We ran GGA-PBE on YUN3 [Pnma] and found that its net magnetic moment is 0.0 μB/atom. When A15 BiNb₃ is calculated with GGA-PBE, the volume is 19 Å³/atom. When AsCdPd₂ [No. 63] is calculated with r2SCAN meta-GGA, the formation energy is -0.3 eV/atom. We ran PBEsol, harmonic on Mn₇O₁₂Y [No. 204] and found that its lowest optical phonon at Γ (negative if imaginary) by PBEsol is 88 cm⁻¹, its highest phonon at Γ without the LO shift by PBEsol is 573 cm⁻¹, its lowest phonon among the waves that double the cell (negative if imaginary) by PBEsol is 67 cm⁻¹, its most imaginary phonon (negative, or 0 if there is none) by PBEsol is 0 cm⁻¹, its top of the phonon spectrum by PBEsol is 573 cm⁻¹ and its mean phonon frequency by PBEsol is 335 cm⁻¹.